| compound | system | theory | result |
|---|---|---|---|
| aqueous [TiO(C3H2O4)(OH)2]²⁻ | square pyramidal, singlet, ligand bound by 2 carboxyl O; ligand, in any protonation state: malonate | B3LYP-D4/C-PCM with 12 explicit outer waters | mean Ti–O_carboxyl distance 2.028 Å; mean Ti–oxo bond distance 1.696 Å; average Ti–O(hydroxide) bond length 1.924 Å; number of hydrogen bonds donated to outer-sphere water molecules 2; number of hydrogen bonds accepted from outer-sphere water molecules 9 |
| [Ti(C₂O₄)₂(OH)₂]2- in aqueous media | octahedral, singlet, ligand bound by 4 carboxyl O; ligand, in any protonation state: oxalate | B3LYP-D4/C-PCM with 12 explicit outer waters | mean Ti–O_carboxyl distance 2.068 Å; average Ti–O(hydroxide) bond length 1.814 Å; number of hydrogen bonds donated to outer-sphere water molecules 2; number of hydrogen bonds accepted from outer-sphere water molecules 9 |
| aqueous [TiO(C7H3NO4)(H2O)3] | pentagonal bipyramidal, singlet, ligand bound by 2 carboxyl O and 1 ring N; ligand, in any protonation state: dipicolinate | B3LYP-D4/C-PCM with 12 explicit outer waters | mean Ti–O_carboxyl distance 2.087 Å; mean coordination bond length ⟨Ti–N(ring)⟩ 2.201 Å; mean Ti–oxo bond distance 1.663 Å; mean Ti–O(water) bond distance 2.231 Å; number of hydrogen bonds donated to outer-sphere water molecules 6; number of hydrogen bonds accepted from outer-sphere water molecules 6 |
| water-solvated [Ti(C₂H₃O₂)(OH)₃(H₂O)] complex | octahedral, singlet, ligand bound by 2 carboxyl O; ligand, in any protonation state: acetate | B3LYP-D4/C-PCM with 12 explicit outer waters | mean Ti–O_carboxyl distance 2.212 Å; average Ti–O(hydroxide) bond length 1.828 Å; mean Ti–O(water) bond distance 2.149 Å; number of hydrogen bonds donated to outer-sphere water molecules 5; number of hydrogen bonds accepted from outer-sphere water molecules 5 |